First-principles data

According to r2SCAN with a full core hole, an O atom (neighbours Zn at 1.96 Å (which has 5 O), Zn at 1.97 Å (4 O), In at 2.13 Å (6 O), In at 2.25 Å (6 O)) in amorphous indium zinc oxide with an atomic In:Zn ratio of 1:2 (no defects, quench #5, broadening = 1 eV, energy calibrated to expt. ZnO peak) (remark: not checked against measurements; a learned potential made the glass) has a σ_peak (O K-edge absorption, 1st of 3 peaks) of 0.79 Mb, a cross section at the 2nd of 3 maxima in the O K-edge NEXAFS of 0.81 Mb and a σ_abs at the 3rd of 3 O K-edge peaks of 0.70 Mb.

At the rev-vdW-DF2 level, the reaction Al(N(CH3)2)2(Me-amd)* → Al(N(CH3)2)(Me-amd)* + N(CH3)2* on Al/Cu-terminated η2-CuAl(001) (axes b < c < a) (Me-amd: N,N'-dimethylacetamidinate) (remark: this method puts whole depositions too far uphill) shows a ΔrE for separately adsorbed species of 0.06 eV.